DFT results

The As-vacancy pair (As_Ga–Vac_Ga) in ZB gallium monoarsenide (charge 0, spin 1/2, about C1 symmetry, nucleus: As with 3 Ga at 2.41 to 2.45 Å, 3.67 Å from the atom with the most spin) was studied in PBEsol on HSE06 geometries (remark: probably depends on the cell's size; the isotropic part lacks core polarization; in a test radical the isotropic part was over 25% off the all-electron value), where its ⁷⁵As isotropic hfcc equals 98.3 MHz and its ⁷⁵As anisotropic hyperfine constant b (A∥ = a + 2b) equals 18.5 MHz.

Within HSE06 hybrid DFT, As on N's site next to Mn on Ga's site in wurtzite GaN [P63mc] (charge -1, spin 5/2, about C3v symmetry, nucleus: As with 3 Ga at 2.25 Å and 1 Mn at 2.35 Å, part of the defect, 2.35 Å from the atom with the most spin) (remark: the isotropic part lacks core polarization; in a test radical the isotropic part was over 25% off the all-electron value) is found to have a ⁷⁵As isotropic hfcc of 37.4 MHz and a ⁷⁵As anisotropic hyperfine constant b (A∥ = a + 2b) of 0.96 MHz.

Within DD-PBE0 on HSE06 geometries, the As-Mg pair (As_Si–Mg_Si) in 4H-carborundum [P6_3mc] (4H polytype, charge +1, spin 1, on the hexagonal site of Si and the quasi-cubic site of Si, about Cs symmetry, nucleus: As with 4 C at 1.87 to 1.94 Å, part of the defect, 5.0 Å from the atom with the most spin) (remark: the isotropic part lacks core polarization) is found to have a ⁷⁵As isotropic hfcc of 0.34 MHz and a ⁷⁵As anisotropic hyperfine constant b (A∥ = a + 2b) of 0.63 MHz.